Stillinger-Weber (force field) run on Hg6S2Se3Te in P3m1, trigonal finished: shear modulus (Hill average) = 18.27 GPa, Young's modulus (Hill average) = 49.22 GPa, elastic constant C11 = 77.11 GPa, elastic constant C12 = 42.08 GPa, elastic constant C13 = 39.38 GPa, elastic constant C33 = 85.88 GPa
PET-OMat-S+D3(BJ) (machine-learned potential) run on ordered HgS0.4Se0.4Te0.2 in R3m, rhombohedral finished: shear modulus (Hill average) = 12.19 GPa, Young's modulus (Hill average) = 33.67 GPa, elastic constant C11 = 62.51 GPa, elastic constant C12 = 38.08 GPa, elastic constant C13 = 36.32 GPa, elastic constant C33 = 78.90 GPa